Simulation summary

When Ca₂RuH₆ (Fm3̄m, cubic) is calculated with r2SCAN (remark: without LO-TO splitting), the highest Γ-point phonon frequency is 1859 cm^-1. When K₃NiO₂ (P4₁2₁2, tetragonal) is calculated with r2SCAN (remark: has imaginary modes; without LO-TO splitting), the highest Γ-point phonon frequency is 677 cm^-1. We ran r2SCAN+U on Sr2YCu2MnO7 (Ima2) (remark: without LO-TO splitting) and found that its highest Γ-point phonon frequency is 650 cm^-1. When Zr3TiN4 (R-3m) is calculated with r2SCAN (remark: without LO-TO splitting), the highest Γ-point phonon frequency is 527 cm^-1. We ran r2SCAN+rVV10 on BiCdSe₂Br (Pnma, orthorhombic) (remark: without LO-TO splitting) and found that its highest Γ-point phonon frequency is 203 cm^-1. When Y₄N₂SeS₂ (C2/m, monoclinic) is calculated with r2SCAN (remark: without LO-TO splitting), the highest Γ-point phonon frequency is 656 cm^-1. We ran r2SCAN+U on NiTi₄(PO₄)₆ (R3̄, rhombohedral) (remark: without LO-TO splitting) and found that its highest Γ-point phonon frequency is 1268 cm^-1. When MnTaO4 (C2/m) is calculated with r2SCAN+U (remark: without LO-TO splitting), the highest Γ-point phonon frequency is 895 cm^-1. We ran r2SCAN on Sr2ZnGe2OS6 (P-421m) (remark: without LO-TO splitting) and found that its highest Γ-point phonon frequency is 686 cm^-1. We ran r2SCAN on MgAl2S4 (Pnma) (remark: without LO-TO splitting) and found that its highest Γ-point phonon frequency is 507 cm^-1. When magnesium arsenide (Mg₃As₂) (Ia3̄, cubic) is calculated with r2SCAN (remark: without LO-TO splitting), the highest Γ-point phonon frequency is 335 cm^-1. We ran r2SCAN on Sr₂AgCuS₂F₂ (P4̄m2, tetragonal) (remark: has imaginary modes; without LO-TO splitting) and found that its highest Γ-point phonon frequency is 320 cm^-1. We ran r2SCAN+rVV10 on thorium triselenide (ThSe₃) (P2₁/m, monoclinic) (remark: without LO-TO splitting) and found that its highest Γ-point phonon frequency is 288 cm^-1. We ran r2SCAN on wurtzite-stannite Cu2ZnGeS4 (Pmn21) (remark: without LO-TO splitting) and found that its highest Γ-point phonon frequency is 385 cm^-1. When Pr₂Mn₃Sb₄S₁₂ (P1̄, triclinic) is calculated with r2SCAN (remark: has imaginary modes; without LO-TO splitting), the highest Γ-point phonon frequency is 336 cm^-1. When SrMg₃(P₂O₇)₂ (P2₁/c, monoclinic) is calculated with r2SCAN (remark: without LO-TO splitting), the highest Γ-point phonon frequency is 1236 cm^-1. We ran r2SCAN+U on SrMg₁₄FeO₁₆ (Pmmm, orthorhombic) (remark: without LO-TO splitting) and found that its highest Γ-point phonon frequency is 705 cm^-1. When Sr₂LaSbO₆ (P2₁/c, monoclinic) is calculated with r2SCAN (remark: without LO-TO splitting), the highest Γ-point phonon frequency is 699 cm^-1. We ran r2SCAN+rVV10 on YIn₃Se₄ (R3̄m, rhombohedral) (remark: without LO-TO splitting) and found that its highest Γ-point phonon frequency is 219 cm^-1. We ran r2SCAN+rVV10 on ZnInGaTe₃S (P1, triclinic) (remark: without LO-TO splitting) and found that its highest Γ-point phonon frequency is 313 cm^-1. When A15 V₃Au is calculated with r2SCAN (remark: without LO-TO splitting), the highest Γ-point phonon frequency is 284 cm^-1. We ran r2SCAN on Nb₄CrSi₃ (I4/mcm, tetragonal) (remark: without LO-TO splitting) and found that its highest Γ-point phonon frequency is 470 cm^-1. When MgTiIrGa (F4̄3m, cubic) is calculated with r2SCAN (remark: without LO-TO splitting), the highest Γ-point phonon frequency is 341 cm^-1. We ran r2SCAN on BaScBSe₄ (P2₁/m, monoclinic) (remark: has imaginary modes; without LO-TO splitting) and found that its highest Γ-point phonon frequency is 593 cm^-1. When rock-salt thallium(I) bromide (Fm3̄m, cubic) is calculated with r2SCAN+rVV10 (remark: without LO-TO splitting), the highest Γ-point phonon frequency is 64 cm^-1. Measurements on TlBr (Pm-3m) find a zone-centre TO phonon of 43 cm⁻¹ (infrared reflectivity oscillator fit). When Sr₂Mg₃H₁₀ (C2/m, monoclinic) is calculated with r2SCAN (remark: has imaginary modes; without LO-TO splitting), the highest Γ-point phonon frequency is 1525 cm^-1. When K₂AgVS₄ (Fddd, orthorhombic) is calculated with r2SCAN+rVV10 (remark: has imaginary modes; without LO-TO splitting), the highest Γ-point phonon frequency is 484 cm^-1. When Na₅Zr₂F₁₃ (C2/m, monoclinic) is calculated with r2SCAN (remark: without LO-TO splitting), the highest Γ-point phonon frequency is 575 cm^-1. We ran r2SCAN on potassium aluminate (KAlO₂) (Fd3̄m, cubic) (remark: has imaginary modes; without LO-TO splitting) and found that its highest Γ-point phonon frequency is 975 cm^-1. When BiCu2O2(PO4) (Pnma) is calculated with r2SCAN (remark: without LO-TO splitting), the highest Γ-point phonon frequency is 1135 cm^-1. When BaI2 (P-62m) is calculated with r2SCAN+rVV10 (remark: without LO-TO splitting), the highest Γ-point phonon frequency is 112 cm^-1. When Ca5As3 (P63/mcm) is calculated with r2SCAN+rVV10 (remark: without LO-TO splitting), the highest Γ-point phonon frequency is 272 cm^-1.